Calculated properties

Compound, System, Functional, Remark, Initial-state Zn 1s binding-energy shift (relative to its element's mean in the defect-free film) [eV], Initial-state Zn 1s binding-energy shift (relative to the same atom without the defect) [eV]
InGaZnO4 in a low-density amorphous state at 4.75 g/cm³, "Zn atom (bonded to 4 O; 2.12 Å from the defect) at an O vacancy (charge +2; the missing O was bonded to 2 Ga and 2 Zn; nearest metals Ga at 1.7 Å, Zn at 2.1 Å, Ga at 2.5 Å, Zn at 2.7 Å and Ga at 3.1 Å)", r²SCAN, "not checked against measurements; a learned potential made the glass; includes a lasting rearrangement of the glass; without the cell's charged background, about 0.2 eV higher per unit of positive charge; with the core hole its sign may differ", -0.20, -0.27